r²SCAN+rVV10 predicts that trigonal Br6CdKSc (No. 163) has a density of states effective mass for electrons of 3.2 m0, an effective conduction band density of states (300 K) of 1.4e+20 per cm³, a ΔE to next CB of 0.00 eV, a hole effective mass of 4.8 m0, an effective hole mass for density of states calculations of 11 m0 and a valence band effective density of states Nv at room temperature of 8.9e+20 per cm³.